Simulation summary

formula, space group, system, method, remark, result
Zr4AuAs, "P4/mcc, tetragonal", -, OFR2, -, density of states N(E) averaged over approximately E_F ± 0.4 eV 0.805 states/eV per atom
Cu3AsS4, "I-42m, tetragonal", "platinum-for-copper substitution (Pt_Cu) (site 1 of 2), substitution level 1/12", DFT-r2SCAN, -, density of states N(E) averaged over approximately E_F ± 0.4 eV 0.275 states/eV per atom
Ta2CoAl3, "R-3m, rhombohedral", "titanium-for-tantalum substitution (Ti_Ta), substitution level 1/8", DFT-r2SCAN, -, density of states N(E) averaged over approximately E_F ± 0.4 eV 0.737 states/eV per atom
Hf3Ti2Ge3, P63/mcm, "Pb substituting for Ge, 1 in 12", DFT-HSE06, -, density of states N(E) averaged over approximately E_F ± 0.4 eV 0.387 states/eV per atom
Ba3CuIn, "C2/m, monoclinic", -, DFT-PBEsol, -, density of states N(E) averaged over approximately E_F ± 0.4 eV 1.071 states/eV per atom
YScAgIn, "F-43m, cubic", "neutral indium-on-silver antisite (In_Ag), 32-atom host supercell", DFT-r2SCAN, -, density of states N(E) averaged over approximately E_F ± 0.4 eV 0.730 states/eV per atom
BaFe2Se4, "I4/m, tetragonal", -, r2SCAN-L, not the ground state; doubtful, density of states N(E) averaged over approximately E_F ± 0.4 eV 0.880 states/eV per atom
Ru3GeSi2, "P4/mmm, tetragonal", "neutral vacancy on the ruthenium sublattice (V_Ru) (14-fold site), 24-atom host supercell", OFR2, -, density of states N(E) averaged over approximately E_F ± 0.4 eV 0.280 states/eV per atom
La2Co3NiSi4, P-4m2, "neutral Co vacancy (site 1 of 3), 30-atom cell", HSE03, -, density of states N(E) averaged over approximately E_F ± 0.4 eV 0.409 states/eV per atom; spin polarisation in the vicinity of the Fermi level 9.00 %; net magnetic moment of the simulation cell (spin only) 12.45 μ_B; maximum local spin moment 1.691 μ_B
Hf3Nb3CoSb2, "P-62m, hexagonal", -, DFT (LDA), -, density of states N(E) averaged over approximately E_F ± 0.4 eV 0.606 states/eV per atom
Pt3Au, "P4/mmm, tetragonal", -, MS0, -, density of states N(E) averaged over approximately E_F ± 0.4 eV 1.153 states/eV per atom
Ti10Ga6N, "P-31m, trigonal", -, DFT-r2SCAN, -, density of states N(E) averaged over approximately E_F ± 0.4 eV 0.840 states/eV per atom